Ti₃Si₄C₇ (R3m); PBEsol; formation energy -0.14 eV/atom